Computed values

GdFeO3-type O3TbV by r2SCAN+U => vibrational contribution to the free energy at 50 K 65 meV per atom, vibrational contribution to the free energy at 100 K 64 meV per atom, vibrational contribution to the free energy at 200 K 55 meV per atom, vibrational contribution to the free energy at 298 K 39 meV per atom, vibrational contribution to the free energy at 600 K -46 meV per atom, vibrational contribution to the free energy at 1000 K -214 meV per atom
C14 Be2Mo by r2SCAN meta-GGA => vibrational contribution to the free energy at 50 K 77 meV per atom, vibrational contribution to the free energy at 100 K 77 meV per atom, vibrational contribution to the free energy at 200 K 72 meV per atom, vibrational contribution to the free energy at 298 K 60 meV per atom, vibrational contribution to the free energy at 600 K -9 meV per atom, vibrational contribution to the free energy at 1000 K -154 meV per atom
NaZnF3 in Pnma by r2SCAN meta-GGA => vibrational contribution to the free energy at 50 K 44 meV per atom, vibrational contribution to the free energy at 100 K 42 meV per atom, vibrational contribution to the free energy at 200 K 28 meV per atom, vibrational contribution to the free energy at 298 K 6 meV per atom, vibrational contribution to the free energy at 600 K -105 meV per atom, vibrational contribution to the free energy at 1000 K -309 meV per atom
BaMn2P2 in I4/mmm by r2SCAN meta-GGA => vibrational contribution to the free energy at 50 K 34 meV per atom, vibrational contribution to the free energy at 100 K 31 meV per atom, vibrational contribution to the free energy at 200 K 13 meV per atom, vibrational contribution to the free energy at 298 K -16 meV per atom, vibrational contribution to the free energy at 600 K -145 meV per atom, vibrational contribution to the free energy at 1000 K -375 meV per atom
CaO8SnV2 in #12 by r2SCAN meta-GGA => vibrational contribution to the free energy at 50 K 74 meV per atom, vibrational contribution to the free energy at 100 K 73 meV per atom, vibrational contribution to the free energy at 200 K 63 meV per atom, vibrational contribution to the free energy at 298 K 47 meV per atom, vibrational contribution to the free energy at 600 K -37 meV per atom, vibrational contribution to the free energy at 1000 K -203 meV per atom
MnO6RhSr in #149 by r2SCAN meta-GGA => vibrational contribution to the free energy at 50 K 68 meV per atom, vibrational contribution to the free energy at 100 K 66 meV per atom, vibrational contribution to the free energy at 200 K 57 meV per atom, vibrational contribution to the free energy at 298 K 41 meV per atom, vibrational contribution to the free energy at 600 K -44 meV per atom, vibrational contribution to the free energy at 1000 K -212 meV per atom
Ca2INaO6 in #14 by r2SCAN meta-GGA => vibrational contribution to the free energy at 50 K 66 meV per atom, vibrational contribution to the free energy at 100 K 65 meV per atom, vibrational contribution to the free energy at 200 K 56 meV per atom, vibrational contribution to the free energy at 298 K 40 meV per atom, vibrational contribution to the free energy at 600 K -47 meV per atom, vibrational contribution to the free energy at 1000 K -216 meV per atom
O3ScY in #148 by r2SCAN meta-GGA => vibrational contribution to the free energy at 50 K 63 meV per atom, vibrational contribution to the free energy at 100 K 62 meV per atom, vibrational contribution to the free energy at 200 K 54 meV per atom, vibrational contribution to the free energy at 298 K 38 meV per atom, vibrational contribution to the free energy at 600 K -46 meV per atom, vibrational contribution to the free energy at 1000 K -214 meV per atom